KRb3AuICl2 [Pm] was studied in r²SCAN, where its average distance from Rb to its 6 nearest neighbors equals 3.435 Å and its average distance from K to its 6 nearest neighbors equals 3.360 Å. Within r²SCAN, RbInI2 [C2/c] is found to have an average distance from Rb to its 6 nearest neighbors of 3.656 Å. CsRb5Au2Br4 [C2/m] was studied in r²SCAN, where its average distance from Rb to its 6 nearest neighbors equals 3.487 Å and its average distance from Cs to its 6 nearest neighbors equals 3.577 Å. Within HSE, Rb4Au2HCl [P2/m] is found to have an average distance from Rb to its 6 nearest neighbors of 3.392 Å. Within r²SCAN, CsRb3HFBr2 [Pm] is found to have an average distance from Rb to its 6 nearest neighbors of 3.222 Å and an average distance from Cs to its 6 nearest neighbors of 3.314 Å. Cs2RbBi3Te2SSe3 [No. 1] was studied in r²SCAN, where its average distance from Rb to its 6 nearest neighbors equals 3.591 Å.